Calculated properties

At the RPBE on rescaled r2SCAN geometries level, a free-standing 1.16 nm diameter [2-1-10] nanowire of Ti (space group P63/mmc) (18 atoms per repeat, 300 K, current along the wire) (remark: not checked against measurements; partly reconstructed from the ideal cut; a lower magnetic state may have been missed) shows a ballistic conductance of 9.19 G₀, a ballistic conductance per cross-sectional area of 0.657 ×10¹⁵ S/m², a ratio to the bulk's ballistic conductance per area of 1.06, a ratio to the bulk's conductivity (at the same constant relaxation time) of 0.672 and a share of the ballistic conductance in the majority spin channel of 49 %. At the DFT (r2SCAN) level, a freestanding nanowire (growth direction [100], diameter 0.75 nm) of Ru₂Al₃ (space group I4/mmm) (wire stoichiometry Al₆Ru₄, 10 atoms in the 1D unit cell, temperature 300 K, axial current flow) (remark: not checked against measurements; magnetic here, unlike the bulk, perhaps spuriously; functionals differ widely on its moments; another spin state competes) shows a ballistic conductance (Fermi level shifted by -0.2 eV) of 4.24 G₀, a ballistic conductance (Fermi level shifted by -0.1 eV) of 4.85 G₀, a ballistic conductance (Fermi level shifted by +0.1 eV) of 4.60 G₀ and a ballistic conductance (Fermi level shifted by +0.2 eV) of 4.66 G₀. At the RPBE on rescaled PBEsol geometries level, a freestanding nanowire (growth direction [100], diameter 0.73 nm) of nickel (space group Fm3̄m) (14-atom repeat unit, axial transport at 300 K) (remark: not checked against measurements; a lower magnetic state may have been missed) shows a ballistic conductance of 7.03 G₀, a ballistic conductance per cross-sectional area of 1.23 ×10¹⁵ S/m², a ratio to the bulk's ballistic conductance per area of 0.699, a ratio to the bulk's conductivity (at the same constant relaxation time) of 0.735 and a share of the ballistic conductance in the majority spin channel of 40 %. According to DFT (r2SCAN), a freestanding nanowire (growth direction [21̄1̄0], diameter 0.59 nm) of niobium disilicide (space group P6₂22) (wire stoichiometry Nb₃Si₆, 9 atoms in the 1D unit cell, temperature 300 K, axial current flow) (remark: not checked against measurements; partly reconstructed from the ideal cut; magnetic here, unlike the bulk, perhaps spuriously; functionals differ widely on its moments; another spin state competes) has a ballistic conductance (Fermi level shifted by -0.2 eV) of 1.65 G₀, a ballistic conductance (Fermi level shifted by -0.1 eV) of 2.02 G₀, a ballistic conductance (Fermi level shifted by +0.1 eV) of 2.36 G₀ and a ballistic conductance (Fermi level shifted by +0.2 eV) of 1.17 G₀. According to RPBE on rescaled r2SCAN geometries, a freestanding nanowire (growth direction [111], diameter 0.63 nm) of titanium(III) nitride (space group Fm3̄m) (wire stoichiometry Ti₁₂N₁₂, 24 atoms in the 1D unit cell, temperature 300 K, axial current flow) (remark: not checked against measurements) has a ballistic conductance of 1.46 G₀, a ballistic conductance per cross-sectional area of 0.358 ×10¹⁵ S/m², a ratio to the bulk's ballistic conductance per area of 0.278, a ratio to the bulk's conductivity (at the same constant relaxation time) of 0.0921 and a share of the ballistic conductance in the majority spin channel of 36 %. According to PBEsol on rescaled r2SCAN geometries, a freestanding nanowire (growth direction [100], diameter 1.04 nm) of titanium disilicide (space group Cmcm) (wire stoichiometry Ti₇Si₁₄, 21 atoms in the 1D unit cell, temperature 300 K, axial current flow) (remark: not checked against measurements) has a ballistic conductance (Fermi level shifted by -0.2 eV) of 6.64 G₀, a ballistic conductance (Fermi level shifted by -0.1 eV) of 7.44 G₀, a ballistic conductance (Fermi level shifted by +0.1 eV) of 4.35 G₀ and a ballistic conductance (Fermi level shifted by +0.2 eV) of 1.46 G₀. According to PBEsol on rescaled r2SCAN geometries, a freestanding nanowire (growth direction [001], diameter 0.82 nm) of hafnium disilicide (space group Cmcm) (wire stoichiometry Hf₄Si₈, 12 atoms in the 1D unit cell, temperature 300 K, axial current flow) (remark: not checked against measurements; functionals differ widely on its moments) has a ballistic conductance (Fermi level shifted by -0.2 eV) of 2.53 G₀, a ballistic conductance (Fermi level shifted by -0.1 eV) of 3.14 G₀, a ballistic conductance (Fermi level shifted by +0.1 eV) of 3.45 G₀ and a ballistic conductance (Fermi level shifted by +0.2 eV) of 4.19 G₀. According to PBEsol on rescaled r2SCAN geometries, a free-standing 0.61 nm diameter [100] nanowire of RhSi (space group Pnma) (12 atoms per repeat, as Rh6Si6, 300 K, current along the wire) (remark: not checked against measurements; functionals differ widely on its moments) has a ballistic conductance (Fermi level shifted by -0.2 eV) of 2.39 G₀, a ballistic conductance (Fermi level shifted by -0.1 eV) of 1.51 G₀, a ballistic conductance (Fermi level shifted by +0.1 eV) of 2.04 G₀ and a ballistic conductance (Fermi level shifted by +0.2 eV) of 2.22 G₀.